Computed values

optB88-vdW run on Ag₂TaNbO₆ (space group R3, rhombohedral) finished: theoretical Eg (direct) = 2.166 eV
GGA-PBE run on MoReS₄, nanosheet, +0.8% biaxial strain in its plane finished: density of states within about 0.2 eV of the Fermi energy = 0.584 states/eV per atom, E_strain = 1.116 meV per atom, mean in-plane 2D stress (positive = tensile) = 0.576 N/m
PBE+D3(BJ) run on In₂SeS (space group Cm, monoclinic), Cm order with 67% unlike pairs finished: ΔE relative to the Cm ordered structure (39% unlike pairs) = -1.601 meV per atom
DFT-LDA run on η2-AlCu (space group C2/m, monoclinic), +1.2% uniaxial strain along [001] finished: lattice parameter along the a axis = 11.84 angstrom, unit-cell parameter b = 4.005 angstrom, lattice parameter c = 6.848 angstrom, crystallographic density Dx = 5.668 g/cm^3, average nearest-neighbor distance = 2.424 angstrom, shortest center-to-vertex distance in the Cu coordination polyhedron = 2.348 angstrom [experiment: unstrained AlCu (η, C2/m): density = 5.31 g/cm³]
r2SCAN meta-GGA run on MoAl2 (space group P4/mmm) finished: density of states within about 0.2 eV of the Fermi energy = 0.459 states/eV per atom, average band velocity magnitude at EF = 4.435 10⁵ m/s
r2SCAN meta-GGA run on PdMoTe₄ (space group P3̄m1, trigonal), on the lattice of PtMoTe4 finished: theoretical band gap = 0.00 eV
r²SCAN+D3(BJ) run on InGaSe₂ (space group R3m, rhombohedral), at 2 GPa (remark: without LO-TO splitting) finished: highest optical phonon frequency at Γ = 279 cm-1
r2SCAN meta-GGA run on HfZrW₂P₄ (space group Pmm2, orthorhombic) finished: maximum first-shell W–neighbour separation r_max = 2.540 angstrom
HSE06@PBE run on LaYAl₂O₆ (space group R32, rhombohedral), +1.6% biaxial strain in the (0001) plane, other dimensions held finished: theoretical Eg (direct) = 6.786 eV
r2SCAN meta-GGA run on PbGe2 (space group P3m1) finished: formation energy from the elements = 0.21 eV per atom
BLYP run on Pt₂PdNiSi₄ (space group Pm, monoclinic), +3.6% shear strain between [100] and [010] finished: density of states within about 0.2 eV of the Fermi energy = 0.309 states/eV per atom, E_strain = 2.952 meV per atom, τ = 1.690 GPa
PET-MAD-S 1.6 (machine-learned potential) run on Sn2GeS3 (space group P-3m1) finished: VRH shear modulus G = 32.02 GPa, VRH-averaged elastic modulus E = 80.76 GPa, elastic tensor component C11 = 94.80 GPa, elastic tensor component C12 = 29.65 GPa, elastic tensor component C13 = 43.73 GPa, elastic tensor component C33 = 83.72 GPa
Tersoff (force field) run on GaN, +3% biaxial strain in the (0001) plane, other dimensions held finished: E_strain = 29.89 meV per atom, average of the two in-plane principal stresses (tension taken as positive) = 13.13 GPa
SevenNet-l3i5 (machine-learned potential) run on Ti₂Rh₅Ni₂Al₅ (space group P4mm, tetragonal) finished: VRH shear modulus G = 38.61 GPa, VRH-averaged elastic modulus E = 108.5 GPa, elastic tensor component C11 = 202.6 GPa, elastic tensor component C12 = 174.3 GPa, elastic tensor component C13 = 188.8 GPa, elastic tensor component C33 = 228.7 GPa
GGA-PBE run on Fe₅ZnO₈ (space group F4̄3m, cubic), +2.4% uniaxial strain along [110] finished: crystallographic density Dx = 5.140 g/cm^3, average nearest-neighbor distance = 1.964 angstrom, shortest center-to-vertex distance in the Zn coordination polyhedron = 1.970 angstrom, maximum first-shell Zn–neighbour separation r_max = 1.977 angstrom, strain averaged over the two transverse directions = -0.809 %
GGA-PBE run on Ni₂PBr (space group R3m, rhombohedral), on the lattice of Cu2PBr finished: total magnetic moment per atom = 0.19 μB/atom
r2SCAN meta-GGA run on Cu2CdGeO4 (space group P-3m1) finished: total magnetic moment per atom = 0.08 μB/atom
GGA-PBEsol run on Pb2SSe (space group P3m1) finished: volume per atom = 33.2 A^3/atom
HSE06@PBE run on LiBiZr2Se6 (space group Pmm2), at 2 GPa finished: theoretical Eg (direct) = 1.811 eV
GGA-PBE run on InGaP₂ (space group P3m1, trigonal) finished: volume per atom = 23.6 A^3/atom
EAM (force field) run on TiTaCo6 (space group P4/mmm), +1.2% uniaxial strain along [100] finished: E_strain = 0.584 meV per atom, axial stress under uniaxial loading (tensile positive) = 1.261 GPa
GGA-PBEsol run on SrZrPd2Bi2 (space group R3m), +1% uniaxial strain along [1-100], other dimensions held finished: average nearest-neighbor distance = 2.760 angstrom, shortest center-to-vertex distance in the Pd coordination polyhedron = 2.599 angstrom, maximum first-shell Pd–neighbour separation r_max = 3.135 angstrom
DFT-LDA run on AgInSn (space group P3m1, trigonal) finished: volume per atom = 22.0 A^3/atom
r2SCAN meta-GGA run on TiMoH (space group Amm2), -1.6% biaxial strain in the (001) plane finished: density of states within about 0.2 eV of the Fermi energy = 0.626 states/eV per atom, average band velocity magnitude at EF = 4.365 10⁵ m/s
PBE0 run on CrAuO2 (space group R-3m), at 10 GPa finished: max. atomic spin moment ms = 2.426 μB
r2SCAN meta-GGA run on TiNiSi4 (space group Amm2) finished: formation energy from the elements = -0.14 eV per atom
GGA-PBEsol run on GaAlAs₂ (space group P4/mmm, tetragonal) finished: density of states within about 0.2 eV of the Fermi energy = 0.494 states/eV per atom, average band velocity magnitude at EF = 6.818 10⁵ m/s
r2SCAN meta-GGA run on SnGeO4 (space group Pnc2), -1.5% biaxial strain in the (001) plane finished: theoretical band gap = 2.36 eV
r2SCAN meta-GGA run on InAgTe2 (space group P-421m), on the lattice of YAgTe2 finished: average nearest-neighbor distance = 2.876 angstrom, mean bond length between the In site and its 6 nearest neighbours = 3.072 angstrom
rSCAN run on Zr₂N (space group P4₂/mnm, tetragonal) (remark: doubtful: it includes the strain energy of another functional's geometry) finished: formation energy from the elements = -1.43 eV per atom
GGA-PBEsol run on HfTi₄N₅ (space group I4/m, tetragonal) finished: density of states within about 0.2 eV of the Fermi energy = 0.424 states/eV per atom
GGA-PBE run on WVO₄ (space group P2/m, monoclinic), +0.75% uniaxial strain along [001] finished: lattice parameter along the a axis = 4.739 angstrom, unit-cell parameter b = 2.852 angstrom, lattice parameter c = 4.805 angstrom, crystallographic density Dx = 7.644 g/cm^3, average nearest-neighbor distance = 1.969 angstrom, shortest center-to-vertex distance in the V coordination polyhedron = 1.982 angstrom